PET-MAD-S 1.6 (machine-learned potential) run on MgNb2S4 in Imm2, No. 44, pressure: 4 GPa finished: bulk modulus B = 102 GPa
MACE-MPA-0 (machine-learned potential) run on CsHg in Pm-3m finished: bulk modulus B = 5 GPa